{"compound": "Sc2AgCuCl8", "space_group": "P-4, No. 81", "system": "under biaxial strain of +4.5% in the (110) plane", "method": "PBEsol", "elastic strain energy [meV per atom]": 3.553, "direction-averaged in-plane stress σ_ip (positive for tension) [GPa]": 0.523}